Computed values

A vacancy on the S sublattice in zincblende zinc sulphide (F-43m, no. 216) (net spin 0 μB at charge +2 and 1 μB at charge +1) was studied in HISS (remark: one charge is never the lowest (negative U); this method missed its lab check), where its trap level E_t − E_v (2+/+) equals 2.43 eV and its trap depth E_c − E_t (2+/+) equals 1.49 eV.
hydrogen interstitial (H_i) in amorphous In-Zn oxide with In:Zn = 2:1 (charge +1, as a hydroxyl whose O is bonded to In at 2.08 Å, In at 2.10 Å, with the next O 1.69 Å from H) was studied in r²SCAN (remark: a learned potential made the glass; this method's wavenumbers just missed their lab check), where its O-H stretching frequency in the harmonic approximation equals 3067 cm⁻¹, its length of the O–H bond equals 0.997 Å and its Bader charge of the hydrogen atom equals 0.63 e.
Within r2SCAN+rVV10//rev-vdW-DF2, the reaction N2O* → NO* + N* on Rh(111) precovered with 1.9 (EtCp) per nm² (1.57 nm² cell) (remark: the same calculation in rev-vdW-DF2 missed its lab check on clean surfaces' barriers; the slab's lower magnetic state isn't used; the clean surface's cell may differ in width) is found to have an E_TS(covered) − E_TS(clean), both relative to the gas phase of 0.18 eV.
Within DD-PBE0 on HSE06 geometries, Cr on Ti's site in tetragonal SrTiO3 (I4/mcm) (charge -1, spin 3/2, about C1 symmetry, nucleus: Ti with 6 O at 1.86 to 2.05 Å, 3.84 Å from the atom with the most spin, mean of 3 alike) (remark: hardly checked against measurements for such a metal; some of the distortion may be the host's own; its structure isn't quite that of the measured centre) is found to have an isotropic part of the ⁴⁷Ti hyperfine tensor of 0.98 MHz and a ⁴⁷Ti anisotropic hyperfine coupling b (A∥ = a + 2b) of -0.03 MHz.